- Fr3NpCl6 (space group C2/m): r²SCAN+U magnetic moment 0.4 μB/atom
- SrPd3O6 (space group Cmmm): r2SCAN imaginary part of the interband dielectric function at 3 eV 12, imaginary part of the interband dielectric function at 5 eV 5.8